First-principles data

Formula; Space group; Functional; Remark; Result
La2MgZn2; Cmmm, No. 65; r2SCAN meta-GGA; metallic, and in good metals electrons carry most of the heat; "bulk over shear modulus 2.43; longitudinal sound speed 3.31 km/s; transverse sound speed 1.70 km/s; mean sound speed 1.91 km/s; Debye temperature 191 K; minimum lattice thermal conductivity 0.42 W/(m K)"
Y3Rh9B2As; P-3m1, No. 164; r2SCAN meta-GGA; -; "reflectance (450 nm) 49 %; reflectance (550 nm) 57 %; reflectance (633 nm) 59 %; reflectance (650 nm) 59 %"
LiYNi2Ge2; P-3m1, No. 164; r2SCAN meta-GGA; -; volume 15.5 Å³/atom
ZrSe2; P21/m; r2SCAN meta-GGA; -; "mean Bader basin volume (Zr) 13.8 Å³; mean Bader basin volume (Se) 28.5 Å³"
C2H6CsF2Ga; C2/c; r2SCAN+rVV10; -; computed least direct gap 5.14 eV
La2Ru3Ga9; Cmcm, No. 63; r2SCAN meta-GGA; -; volume 17.6 Å³/atom
La4CoGa12; Im-3m; r2SCAN meta-GGA; -; states at the Fermi level 0.41 per eV per atom
Sc6AuIn5; Cmmm, No. 65; r2SCAN meta-GGA; -; "electrons per atom (filled shells, In 5p) 2.5; band centre from the Fermi level (filled shells, In 5p) -2.51 eV"